Computed values

Al1 Co1 O3 (space group R3c) was studied in r2SCAN+U, where its cell volume per atom equals 8.5 Å3/atom.

Within DFT (PBEsol), Pt1 Rh1 (space group P2/m) is found to have a shear modulus G of 105 GPa and a Young modulus of 282 GPa.

Ag1 Cu3 O2 (space group R-3m) (temperature: 900, bands: hse06, carriers: electrons, doping: 19) was studied in perturbation theory (r2SCAN+U), where its ε$_{∞}$ (AMSET input) equals 6.9.

Within hybrid DFT (HSE06), Fe1 O6 Os1 Pb2 (space group I4mm) is found to have a cell volume per atom of 13.0 Å3/atom.